We ran r²SCAN+rVV10 on the Mo(110)/w-Al0.67Sc0.33N(0001)/Mo(110) capacitor in short circuit (8 cation planes thick, ordered alloy with zigzag chains of the rarer cation, bcc Mo strained to fit the film, abrupt single-domain model, with Ru in place of the metal of the electrode's first plane at its top interface, polarized toward the top interface, at the interface that the polarization points away from) (remark: not checked against measurements; an electrode reconstructed) and found that its N_contacts/A for N(film)–Mo(electrode) is 19.3 per nm², its shortest N(film)–Mo(electrode) distance is 2.07 Å, its mean separation of film N and electrode Mo atoms in contact across the interface is 2.33 Å, its N_contacts/A for Al(film)–Mo(electrode) is 13.3 per nm², its shortest Al(film)–Mo(electrode) distance is 2.66 Å and its mean separation of film Al and electrode Mo atoms in contact across the interface is 2.92 Å.